At the PBEsol ΔSCF on r2SCAN+rVV10 geometries level, an O atom (bonded to O, and to 2 Ru of the surface) of intact adsorbed O2 on clean Ru(0001) surface (coverage = 0.99/nm2) (remark: at best metastable, as a reacted form is lower) shows an O 1s core-electron binding energy (CEBE) from EF on a scale anchored to one measured line of 531.33 eV. At the ωB97M-V/SMD//B3LYP-D4 level, the third transition state in the aqueous cleavage of the P-O bond of PO(OH)2-OPO(OH)2 (a cluster model of phosphosilicate glass) by HF2⁻ (3 further explicit waters, etchant at 1 mol/L, associative path; at this point: P-O breaks and 3 H transfers) shows a Wiberg bond order (WBO) of the phosphorus–oxygen bond to the leaving group of 0.46, a q_IAO(central P) of 2.26 e and an IAO charge on the leaving O of -1.00 e.